When intermetallic Mn₃SnBi (Pnma) is calculated with r2SCAN+rVV10, the maximum local moment m_max is 3.90 μB, the saturation magnetic polarisation J_s is 0.00 T, the abs(P(E_F)) is 0.00 % and the lowest energy among non-FM spin configurations, referenced to FM is -34 meV per magnetic atom.

We ran r2SCAN+rVV10 on tin sulfide (SnS) (R3) and found that its net spin moment is 0.00 μB/atom.